DFT results

According to transition-state theory on HSE06-D3(BJ)//r2SCAN+rVV10 with a ωB97M-V cluster correction, the reaction Sn-O-H* + SiH(NMe2)3 → Sn-O-SiH(NMe2)2* + HNMe2 (next cycle's ligand exchange; following O-H* + SnCl4 → O-SnCl3* + HCl and then O-SnCl3* + H2O → O-SnCl2(OH)* + HCl and then O-SnCl2(OH)* + H2O → O-SnCl(OH)2* + HCl and then O-SnCl(OH)2* + H2O → O-Sn(OH)3* + HCl; the grafted Sn is bonded to one O and one OH of the surface) on α-cristobalite SiO$_{2}$(101) surface with 4.9 single silanol groups/nm² (periodic cell with a 1.63 nm² cross section) (remark: r2SCAN+rVV10 missed its lab check on barriers; a lower path may exist; the barrier may be largely the molecule's release from another site; the starting surface has a lower form) has a log10(k$_{f}$/s⁻¹) at 100 °C starting from the adsorbed pre-reaction complex of 6.5, a log10(k$_{f}$/s⁻¹) at 200 °C starting from the adsorbed pre-reaction complex of 7.9, a log10(k$_{f}$/s⁻¹) at 300 °C starting from the adsorbed pre-reaction complex of 8.8 and a log10(k$_{f}$/s⁻¹) at 400 °C starting from the adsorbed pre-reaction complex of 9.4.
According to LAK ΔSCF on r2SCAN geometries, an O atom (of a hydroxyl; neighbours In at 2.18 Å (which has 6 O), In at 2.23 Å (5 O), In at 2.32 Å (5 O); H at 0.998 Å; 1.0 Å from the defect) at interstitial H (charge +1; as a hydroxyl; nearest metals In at 2.6 Å, Ga at 2.7 Å, In at 2.7 Å, In at 2.9 Å and In at 3.0 Å) in amorphous 3:1:1 indium-gallium-zinc oxide (remark: a learned potential made the glass; without the cell's charged background, about 0.2 eV higher per unit of positive charge) has an O 1s core-level binding energy shift relative to the O average in the defect-free film of 1.84 eV.
According to r2SCAN+rVV10, the ligand transfer F* + GaCl3 → Cl* + GaFCl2, which hands Cl to a top In atom (originally bonded to 6 F) on InF3(01-12) (1.17 nm² cell) has a Bader atomic charge of the reacting fluorine atom in the transition-state structure of -0.74 e, a Bader atomic charge of the reacting gallium atom in the transition-state structure of 1.87 e and a Bader atomic charge of the reacting chlorine atom in the transition-state structure of -0.59 e.
At the r2SCAN molecular dynamics level, the recoil ejection of HfCl from the surface of hydroxylated monoclinic HfO2(001), with 7.6 bridging OH per nm², then modified (OH replaced by Cl: 1.9 per nm²) (simulated at 0 K in a 1.06 nm² cell, one trajectory: HfCl (5 Hf-O bonds to the surface, Hf 2.25 Å below the highest atom) kicked as a whole along the outward normal with 20.37 eV, the departing fragment being the kicked atoms plus any ligands held on them, less any that have broken away) (remark: may be off, as the trajectory didn't conserve energy well) shows a rise of the departing fragment at 301.93 fs of 6.50 Å.